Formula & Symmetry & Functional & Wavelength of the dip in R(λ) [nm] & Reflectance at the dip [%] \\
\hline
BaAg2P2 & No. 139 & r2SCAN & 450 & 34 \\
ScTi2SnN & No. 123 & r2SCAN & 440 & 41 \\
Sr2IrSi3 & No. 69 & r2SCAN & 510 & 30 \\
Sc3Ag2Zn9 & No. 71 & r2SCAN & 390 & 43 \\
Y3Au4Zn2 & Amm2 & r2SCAN & 650 & 46 \\
Y2Pt4AuGa3 & P-4m2 & r2SCAN & 400 & 38 \\
MgWB4 & No. 191 & r2SCAN & 480 & 40 \\
Ba2SrPt2 & No. 127 & r2SCAN & 610 & 34 \\
Zr6RhGa2 & No. 189 & r2SCAN & 530 & 53 \\
YMg7Ni5 & No. 44 & r2SCAN & 520 & 52 \\
dimolybdenum trisulfide & No. 11 & r2SCAN & 390 & 38 \\
Mg4PdIn2 & No. 65 & r2SCAN & 620 & 65 \\